Computed values

An O atom (in H2IO3Si; bonded to O and Si) of the adsorbed product of the step O-SiH2I* + O3 → O-SiHI(OOOH)* (earlier: SiH2I2 binds at O-H and loses I as HI) on silanol-terminated SiO₂ (α-cristobalite, (101) face) with 4.9 single ≡Si–OH sites per nm² (at a coverage of 0.61/nm²) was studied in r²SCAN on r²SCAN+rVV10 geometries (remark: the product may have lower forms), where its Bader charge on O in the ground state equals -0.83 e, its q_Bader(O) with the core hole (hole charge included) equals -0.47 e and its adsorbate's uptake of Bader electrons in response to core ionisation (overstates the charge transfer) equals 0.10.

β-Ga₂O₃ (space group C2/m) doped with 6.3×10²⁰ cm⁻³ Ce substituting for 1.67% of the Ga (ordered array of neutral impurities, 6 nearest-neighbor O, pure host's r2SCAN lattice, spin-orbit coupling neglected) was studied in DFT-r2SCAN (remark: not checked against measurements; dopant states pin the Fermi level, so the carrier count is an estimate), where its magnetic moment per dopant atom equals -0.77 μ_B, its local magnetic moment of Ce equals -0.71 μ_B and its magnetic moment on the neighbours of Ce equals 0.04 μ_B.

Within r²SCAN on HSE06 geometries, Li on Zn's site next to interstitial F in InGaZnO4 (P2/m) (Ga and Zn ordered in rows, charge +1, spin 3/2, about C1 symmetry, nucleus: F with 1 Li at 1.87 Å, 1 Ga at 1.92 Å and 1 Zn at 1.99 Å, part of the defect, 2.32 Å from the atom with the most spin) is found to have a spin-up minus spin-down electron count in the atom's Voronoi cell of 0.054 electrons.

Within rev-vdW-DF2, the step Rh(acac)(CO)₂* → Rh(CH₃C(O)CHC(CH₂)O)(CO)₂* + H* on the (111) surface of rhodium precovered with 15.9 Zn atoms per square nanometre (1.57 nm² cell, acac: acetylacetonate) is found to have a C–H distance in the transition state, breaking bond of 2.03 Å, a magnitude of the imaginary vibrational wavenumber at the saddle point, slab kept rigid of 120 cm-1, a q_ads(TS), net Bader charge of -0.86 e and an E_ZPE(TS) − E_ZPE(IS) of -0.21 eV.

S segregating to the (21-31) twin boundary of hexagonal close-packed Ru (solute coverage of one atom per 0.93 nm²) was studied in DFT-r2SCAN (remark: only its sign was checked against measurements; the host has moments that may be an artifact), where its Rice-Wang ΔW_sep per solute, most favorable free-surface site on either side of the fracture (< 0 embrittling) equals -2.68 eV and its change in work of separation per area, solute in the most favourable surface site on either side of the fracture equals -0.46 J/m².

An O atom (bonded to 4 In; 3.57 Å from the defect) at an O vacancy with one H 2.2 Å away (charge -1; as H on metal; the missing O was bonded to 4 In; the metals nearest to the vacant site are In at 1.8 Å, In at 2.0 Å, In at 2.4 Å, In at 2.6 Å and In at 3.7 Å) in amorphous In-Ga-Zn-O (In:Ga:Zn = 3:1:1) was studied in DFT-r2SCAN (remark: such values missed their lab check; a learned potential made the glass; it may ionize in a larger cell; metals trap two of the electrons, and in HSE06 such forms are almost never as stable as charge +1), where its ¹⁷O quadrupole coupling constant (C_Q) equals -1.94 MHz and its EFG asymmetry parameter η equals 0.43.

the fragmentation of surface-bound CH₃OH into CH₃ and OH adsorbates on ZrSi₂(021) (Si as the terminating layer, unit cell edges c < a < b) was studied in harmonic transition-state theory on RPBE//rev-vdW-DF2 (remark: a lower path, on which other bonds change too, may exist), where its base-10 logarithm of the forward reaction rate constant in s⁻¹ at 200 °C equals -0.2, its base-10 logarithm of the forward reaction rate constant in s⁻¹ at 300 °C equals 2.2, its base-10 logarithm of the forward reaction rate constant in s⁻¹ at 400 °C equals 4.0, its log10 of the reverse rate constant in s⁻¹ at 300 °C, per site at unit coverages equals -15.7 and its log10 of the reactive sticking coefficient at 300 °C equals -12.7.

A Cl atom (bonded to Ga of the surface) of reacted SiHCl3 (split into Cl2HSi (on As) and Cl (on Ga)) on bare GaAs(110) (coverage 0.74 per nm²) was studied in PBEsol ΔSCF on r²SCAN+rVV10 geometries (remark: not checked against measurements; other products may be lower), where its Cl 2p3/2 BE shift (reference: Cl attached to Si in SiHCl₃ vapor) equals -3.70 eV.

Within RPBE on rescaled rev-vdW-DF2 geometries, In in place of one Si atom 2.6 Å below the Si/Ti-terminated Ti5Si3(0001) surface (remark: the same calculation in rev-vdW-DF2 missed its lab check on pure metals; reference state: run without spin, though it may be magnetic) is found to have a segregation energy E_seg with respect to the same type of site at a depth of 5.1 Å (negative if this site is favoured) of -0.07 eV.

Within r²SCAN-D4/SMD//B3LYP-D4, Si-Si bond cleavage in Si(OH)₃-SiF₃ (a cluster model of silicon) by HF in aqueous solution (3 additional explicit water molecules, 1 M etchant, associative mechanism) (remark: this method missed its lab check; in ωB97M-V/SMD it lies below a neighboring minimum, so is no barrier from that side) is found to have a G_rel of the 3rd TS (H transfer, T = 25 °C, zero at separated reactants) of -4.4 kJ mol⁻¹.

Within DFT-HSE06, an added F atom (bonded to 1 Zn at 2.09 Å and 2 Hf at 2.19 to 2.52 Å; 0.2 Å into the amorphous HfO2 from the interface) at an O vacancy with added 2 F (charge 0; 1.4 Å into the amorphous HfO2 from the interface) in a stack of amorphous HfO2 on amorphous InGa3Zn2O8 (remark: one small model of the interface; includes a wider rearrangement of the stack) is found to have a F IAO charge (ground state) of -0.61 e.

Within DFT-r2SCAN, the complex of two copper atoms replacing two molybdenum atoms in Mo (Im-3m) (supercell of 108 sites, pair distance 3.24 Å, ideal sites 3.15 Å apart, 4 shared host neighbours) is found to have a relaxation volume difference ΔΩ_rel (pair minus sum of isolated defects) of -0.1 Å3, a largest displacement among the host lattice atoms of 0.06 Å, a Cu Bader charge of -0.42 e, a minimum Cu-Mo distance of 2.73 Å and a displacement of Cu from the ideal lattice site of 0.04 Å.

A lithium atom occupying an aluminum lattice site in Al₃YN₄ (Cm) (atomically ordered alloy, substitution at the 2a Wyckoff site, 4 neighbouring N atoms, average site–N distance 1.95 Å) was studied in DFT-r2SCAN, where its distance between Li and its nearest neighbor N in the 0 charge state equals 1.95 Å and its Li displacement from the ideal lattice site, charge state 0 equals 0.47 Å.

Interstitial N next to a vacancy of Ni in Ni3Si (Pm-3m) was studied in RPBE (remark: not checked against measurements), where its formation energy above that of the most favorable N site, at the Ni-rich extreme where the formation energy of a native defect falls to zero equals 0.77 eV, its formation energy above that of the most favorable N site, at the Si-rich extreme where the formation energy of a native defect falls to zero equals 0.23 eV and its E_f − E_f,min for N sites at mid-range chemical potentials equals 0.50 eV.

Within PBEsol ΔSCF on r²SCAN geometries, Hf on Si's site next to O on N's site in β-Si3N4 (P63/m) (charge -3, on the N site with 3 Si at 1.73 to 1.74 Å, atom: Si with 1 O at 1.65 Å and 3 N at 1.75 Å, 1.6 Å from the defect) (remark: such values missed their lab check; the frozen core may make Si's shifts 10 to 20% too large) is found to have a binding-energy shift of the Si 2p photoemission peak from its position in the defect-free material of -1.68 eV.

Within DFT-r2SCAN, a Ga atom (with a share of the trapped electrons; neighbours O at 1.87, 1.96 and 2.02 Å; nearest metal Ga at 2.53 Å; 5.79 Å from the defect) at interstitial H (charge -1; as a hydroxyl; nearest metals Ga at 2.5 Å, Ga at 2.5 Å, Ga at 2.7 Å, Ga at 2.9 Å and Ga at 3.1 Å) in Ga₂O₃ in the amorphous phase (remark: such values missed their lab check; a learned potential made the glass; metals trap two of the electrons; the sign means little, as η is near 1) is found to have a NQCC C_Q for Ga-71 of 22.9 MHz and an EFG asymmetry parameter η of 0.99.

the reaction Ti(N(CH3)2)3(Cp)* → Ti(N(CH3)2)2(Cp)* + N(CH3)2* on N/Ti-terminated TiN(100) was studied in optB88-vdW//rev-vdW-DF2 (remark: the same calculation in rev-vdW-DF2 missed its lab check), where its activation barrier relative to the adsorbed reactant equals 1.24 eV.

Within r²SCAN+rVV10, wurtzite AlN with Li on 8.33% of the cation sites and Si on 16.7% of the cation sites (stress-free, one quasi-random Al36Si8Li4N48 cell, lowest unconstrained path found for polarization reversal in 48 formula units) is found to have a transition-state volume per cation of 20.73 Å3, a ratio of lattice constants c/a at the transition state of 1.618 and a computed bandgap energy (at the transition state) of 2.87 eV.

Within DFT-HSE06, a manganese atom occupying a gallium lattice site in luzonite Ga₀.₇₅Al₀.₂₅As (P-43m) (ordered alloy) is found to have a distance between Mn and its nearest neighbor As in the 0 charge state of 2.49 Å, a Mn displacement from the ideal lattice site, charge state 0 of 0.01 Å, a distance between Mn and its nearest neighbor As in the -1 charge state of 2.52 Å and a Mn displacement from the ideal lattice site, charge state -1 of 0.00 Å.

The indium–vacancy complex (In_Hf–V_O) in monoclinic HfO₂ (P2₁/c) (defect charge -3, O site with CN = 3, host d(O–Hf) = 2.04–2.14 Å) was studied in DFT-r2SCAN (remark: the vacancy's electrons may be shared out unevenly), where its 2-atom average QTAIM charge for the lower-valued of 2 kinds of O site 2.3 Å from the defect centre equals -1.31 e, its partial charge q from Bader analysis of one O atom 2.3 Å away from the defect center, the higher in signed value of 2 types there equals -1.27 e, its q_Bader(O) for one atom 2.6 Å from the defect center equals -1.32 e, its q_Bader(Hf) for one atom 2.8 Å from the defect center equals 2.51 e, its q_Bader(Hf) for one atom 2.9 Å from the defect center equals 2.06 e and its 4-atom average QTAIM charge for the lower-valued of 2 kinds of O site 3.2 Å from the defect centre equals -1.33 e.

dissociation of adsorbed AlH₃ into AlH₂* and H* on Al-terminated Ni₂Al₃(10-11) was studied in optB88-vdW//rev-vdW-DF2 (remark: the same calculation in rev-vdW-DF2 missed its lab check), where its activation barrier relative to the adsorbed reactant equals 0.41 eV and its apparent activation energy relative to the gas-phase reactant equals -1.91 eV.

the reaction Ir(CH2CHCH2)(CO)3* + O* → Ir(CO)3* + CH2CH(CH2)O* on Ir(100) was studied in harmonic transition-state theory on RPBE//rev-vdW-DF2 (remark: no saddle was found on the path), where its log10 of the forward rate constant in s⁻¹ at 200 °C, per site at unit coverages equals -9.4, its log10 of the forward rate constant in s⁻¹ at 300 °C, per site at unit coverages equals -5.2, its log10 of the forward rate constant in s⁻¹ at 400 °C, per site at unit coverages equals -2.1 and its log10 of the reverse rate constant in s⁻¹ at 300 °C, per site at unit coverages equals -7.0.

Within RPBE on rescaled r²SCAN geometries, a suspended (110)-oriented film, 0.7 nm in thickness, of Nb (Im-3m) (3-atomic-layer slab, ordered H adsorption on the top side at a coverage of 6.4 × 10¹⁴ atoms/cm²) (remark: this method missed its lab check on elements' work functions) is found to have a mean work function φ (upper and lower surfaces) of 4.27 eV.

Within DFT-r2SCAN, an O atom (bonded to 1 In and 2 Ga; 3.10 Å from the defect) at an O vacancy (charge 0; the missing O was bonded to 3 Ga; nearest metals Ga at 1.7 Å, Ga at 2.2 Å, Ga at 2.2 Å, Ga at 3.4 Å and Ga at 3.5 Å) in amorphous InGaO_x (In/Ga = 1/5) (remark: not checked against measurements; a learned potential made the glass; includes a lasting rearrangement of the glass; with the core hole its sign may differ) is found to have an initial-state contribution to the O 1s binding energy shift from the average over O atoms in the defect-free film of -0.50 eV and an initial-state contribution to the O 1s binding energy shift, referenced to the same atom with no defect present of 0.09 eV.